First-principles data

| Crystal | Space group | System | Method | Remark | Result |
|---|---|---|---|---|---|
| VCoGe (vanadium cobalt germanide) | No. 62 | (001) in-plane biaxial strain of -0.8% | optB88-vdW | doubtful: the average over energy may be far from the value at the Fermi level itself, and can even change the other way | density of states within about 0.4 eV of the Fermi energy 0.903 states/eV per atom |
| Nb3TiSi2Sn2 | No. 164 | P-3m1 configuration, 5% heteroatomic pairs | DFT (PBEsol) | - | density of states within about 0.4 eV of the Fermi energy 0.498 states/eV per atom; relative energy E_rel (reference: P3m1 ordering) 2.029 meV atom⁻¹ |
| HfTiPt9In intermetallic | No. 139 | P = 4 GPa | optPBE-vdW | - | density of states within about 0.4 eV of the Fermi energy 0.434 states/eV per atom |
| W4HfSi3C8 | No. 156 | - | SCAN | - | density of states within about 0.4 eV of the Fermi energy 0.402 states/eV per atom |
| HfScIr2 intermetallic | No. 131 | [100] axis strained uniaxially by +3.6% | vdW-DF3-opt2 | doubtful: the cells may differ in a second way, such as a distortion that only some of them made, so their differences needn't come from the stated change | density of states within about 0.4 eV of the Fermi energy 0.574 states/eV per atom |
| V5S4Se6 | No. 156 | [1-100] axis strained uniaxially by -1.2% | r2SCAN+D3(BJ) | - | density of states within about 0.4 eV of the Fermi energy 0.629 states/eV per atom; strain energy 1.269 meV atom⁻¹; σ (uniaxial, tension positive) -1.880 GPa |
| Ir2Pd2CoNi3Si4 | Fmm2 | - | r2SCAN meta-GGA | - | density of states within about 0.4 eV of the Fermi energy 0.487 states/eV per atom |
| Mo4PtNi | P2/m | - | HSEsol | - | density of states within about 0.4 eV of the Fermi energy 0.616 states/eV per atom |
| WVNbTaTe8 | No. 8 | - | optB88-vdW | - | density of states within about 0.4 eV of the Fermi energy 0.574 states/eV per atom; spin polarization near EF -5.15 %; largest atomic spin magnetic moment 1.138 Bohr magnetons |
| Cu3Fe7Ni2Pd2 intermetallic | No. 99 | - | DFT (PBEsol) | - | density of states within about 0.4 eV of the Fermi energy 0.799 states/eV per atom; spin polarization near EF -50.51 %; largest atomic spin magnetic moment 2.752 Bohr magnetons |
| CrSn2Te2F2 | No. 115 | (001) in-plane biaxial strain of +1.5% | r2SCAN meta-GGA | not the ground state | density of states within about 0.4 eV of the Fermi energy 0.477 states/eV per atom; largest atomic spin magnetic moment 3.821 Bohr magnetons; strain energy 2.263 meV atom⁻¹; mean biaxial stress (tension positive) 0.983 GPa |
| Ta8Ru3Zn intermetallic | No. 123 | P = 4 GPa | HISS+SOC | - | density of states within about 0.4 eV of the Fermi energy 0.488 states/eV per atom |
| Ni2Au4Cu3Sn3 intermetallic | No. 156 | - | LAK | doubtful: the cells may differ in a second way, such as a distortion that only some of them made, so their differences needn't come from the stated change | density of states within about 0.4 eV of the Fermi energy 0.418 states/eV per atom |
| gallium monoarsenide | No. 63 | same cell size and shape as InAs | OFR2 | - | density of states within about 0.4 eV of the Fermi energy 0.439 states/eV per atom |
| MoTiSi6C8 | No. 160 | P = 20 GPa | GFN1-xTB (tight binding) | - | density of states within about 0.4 eV of the Fermi energy 0.354 states/eV per atom |
| Ag2ZnAlTe4 (silver zinc aluminum telluride) | No. 5 | - | DFT-LDA | - | density of states within about 0.4 eV of the Fermi energy 0.515 states/eV per atom |
| Ti2Re2S3Te5 | No. 156 | - | HSE06 hybrid DFT | - | density of states within about 0.4 eV of the Fermi energy 0.406 states/eV per atom |
| Zr5Ge3 | P63/mcm | - | DFT (PBEsol) | - | density of states within about 0.4 eV of the Fermi energy 0.536 states/eV per atom |
| Zr2MnS4 | Fd-3m | spins alternating (001) planes | DFT (PBEsol) | - | density of states within about 0.4 eV of the Fermi energy 0.525 states/eV per atom; largest atomic spin magnetic moment 3.556 Bohr magnetons; energy referenced to the solution from a ferromagnetic initial guess 18.96 meV per Mn atom |
| Ni2Ge3Si | No. 39 | P = 4.5 GPa | v2-sregTM | - | density of states within about 0.4 eV of the Fermi energy 0.348 states/eV per atom |
| PbSi7C3Ge5 | No. 160 | P = 4 GPa | BLYP | - | density of states within about 0.4 eV of the Fermi energy 0.095 states/eV per atom |
| GaAl2Zn3Au3Ti3 | No. 2 | P-1 configuration, 67% heteroatomic pairs | BEEF-vdW | - | density of states within about 0.4 eV of the Fermi energy 0.620 states/eV per atom |
| Mn2NiPdAl4 intermetallic | No. 47 | (001)-plane biaxial strain: +4.5%, cell clamped out of plane | DFT (PBEsol) | - | density of states within about 0.4 eV of the Fermi energy 0.536 states/eV per atom; spin polarization near EF -15.80 %; largest atomic spin magnetic moment 2.416 Bohr magnetons; strain energy 47.72 meV atom⁻¹; mean biaxial stress (tension positive) 11.87 GPa |
| HfZr2VN4 (hafnium zirconium vanadium nitride) | No. 8 | [100] axis strained uniaxially by +0.75% | r2SCAN meta-GGA | - | density of states within about 0.4 eV of the Fermi energy 0.273 states/eV per atom; largest atomic spin magnetic moment 1.877 Bohr magnetons; strain energy 0.740 meV atom⁻¹; σ (uniaxial, tension positive) 2.887 GPa |